Calculated properties

r2SCAN+rVV10 run on otherwise clean Si(001)-2×1, reaction GeH2* → GeH* + H* (decomposition of an adsorbed fragment; the group's H moves to a surface Si atom that is two bonds from its site) bridging the two atoms of one dimer (Si and Si), 2.36 nm² cell (remark: the path was followed in a higher electronic state) finished: length of the newly formed H-Si bond in the product = 1.49 Å
r2SCAN+rVV10 run on otherwise clean Si(001)-2×1 with one Ge atom substituted at the nearest equivalent top-layer site that is not bonded to the site, reaction SiH2* → SiH* + H* (decomposition of an adsorbed fragment; the group's H moves to a surface Si atom that is two bonds from its site) bridging the two atoms of one dimer (Si and Si), 2.36 nm² cell (remark: the path was followed in a higher electronic state) finished: length of the newly formed H-Si bond in the product = 1.49 Å